Computed values

Within r2SCAN+SOC, CrMnAl (P3m1) is found to have an orbital moments (spins along c, Cr) of -0.011 μB, an orbital moments (spins along c, Mn) of 0.013 μB, an orbital moments (spins along a, Cr) of -0.013 μB and an orbital moments (spins along a, Mn) of 0.010 μB. the InGaN2(010) [Pmc21] [wurtzite (10-10)]/SiO2(10-10) [P3221] interface was studied in r2SCAN+rVV10, where its work of separation equals 2.42 J/m² and its interface dipole equals -0.46 eV. Within r2SCAN+rVV10, monoclinic Ba2TaO4 (C2/m, no. 12) is found to have a net magnetic moment of 0.00 μB per atom. A Sb_Sn center in triclinic In4Sn3O12 (P1, no. 1) (Wyck. 1a, frac. coords. 0.4 0.69 0.86, most defect-favoring growth limit) was studied in r2SCAN with HSE06 band edges (remark: further charges may be stable; Its formation energy is below zero at every Fermi level, so either the crystal takes up this defect in bulk, or a competing phase that would limit it isn't listed), where its formation energy with Fermi level at valence band top (charge 0) equals -0.56 eV. Within r2SCAN+SOC, Mn2RhS6 (C2/m) is found to have a magnetic anisotropy constant of 0.21 MJ/m³, a magnetic anisotropy energy of 0.11 meV per magnetic atom, a magnetic anisotropy field of 1.4 T, a magnetic hardness parameter of 1.37 and a bound on the energy product of 28 kJ/m³. ZrTiAuIn (P4mm) was studied in r2SCAN meta-GGA, where its field gradient Vzz (Au) equals -22.6 ×10²¹ V/m², its field gradient's asymmetry (Au) equals 0.00, its quadrupole coupling size (Au) equals 299 MHz and its highest NQR line (Au) equals 150 MHz. Within r2SCAN+SOC, cubic Ca3Mn4Si4 (I-43m, no. 217) is found to have a magnetic anisotropy constant of -0.32 MJ/m³ and a magnetic anisotropy energy of -0.11 meV per magnetic atom. ZnInGaTeS3 (P1) was studied in r2SCAN+rVV10 and r2SCAN, where its hole polaron mass equals 0.93 m_e. Within r2SCAN with HSE06 band edges, an As_Ge center in monoclinic GeNb2O6 (Cc, no. 9) (remark: further charges may be stable) is found to have a transition level below conduction band (+1/0) of 0.30 eV. Within r2SCAN+rVV10 with HSE06 band edges, the 2D heterostructure SiH/Bi2Se3 (remark: unreliable, as it has next to no gap) is found to have an electron barrier from the lower sheet into the upper of 2.838 eV. CaAgF6 (C2/m) was studied in r2SCAN shifted to the HSE06 gap, where its direct absorption at 589 nm equals 3.9 per μm. an InP channel with an amorphous AlO0.6N0.6 dielectric was studied in r2SCAN with hybrid band edges (remark: a learned potential made the glass; this method failed its lab check), where its hole barrier equals 1.559 eV. Within HSE06+SOC, hole transport in hexagonal tungsten telluride (P-6m2, no. 187) is found to have a highest power factor over relaxation time (300 K) of 6.1 ×10¹⁰ W/(m K² s), a highest power factor over relaxation time (600 K) of 12 ×10¹⁰ W/(m K² s) and a highest power factor over relaxation time (900 K) of 18 ×10¹⁰ W/(m K² s). Within r2SCAN meta-GGA, LaNiO3 (R-3c) is found to have a spin wave stiffness of 399 meV Å² and an exchange stiffness of 2.8 pJ/m. Within r2SCAN meta-GGA, the 193Ir Mössbauer resonance in tetragonal Y2RhIr (P4/mmm, no. 123) is found to have a quadrupole splitting (Ir) of -0.05 mm/s. Within r2SCAN with HSE06 band edges, a Sr_i center in orthorhombic Ba3SrO4 (Cmmm, no. 65) (at the defect's most favorable μ limit) (remark: further charges may be stable) is found to have a formation energy with Fermi level in mid gap of 0.84 eV.